Formula & Symmetry & Theory & Formation enthalpy [eV/atom] \\
\hline
Sc$_2$GaTe & #12 & r²SCAN & -0.85 \\